We ran DFT (PBEsol) on a sheet of C (carbon) (+1% in-plane uniaxial strain perpendicular to the shortest lattice vector) (remark: doubtful: the k-mesh, or the interpolation on it, may be too coarse) and found that its energy relative to the unstrained structure is 2.212 meV/atom and its in-plane uniaxial stress (+ tensile, − compressive) is 3.090 N/m. When Al4HfTiO10 (Amm2) ((001) plane strained biaxially by -1.2%) is calculated with MACE-MPA-0+D3(BJ) (machine-learned potential), the energy relative to the unstrained structure is 3.465 meV/atom and the mean in-plane stress (negative in compression) is -4.424 GPa. When YSc4InN6 (C2/m) is calculated with DFT-LDA (remark: doubtful: it includes the strain energy of another functional's geometry), the heat of formation is -1.8 eV atom⁻¹. We ran PET-OMAD-S (machine-learned potential) on ordered Sc0.8Ga0.2N (R-3m) (lattice parameters set to Sc4InN5 values) (remark: without LO-TO splitting) and found that its highest Γ-point phonon frequency is 629 cm-1.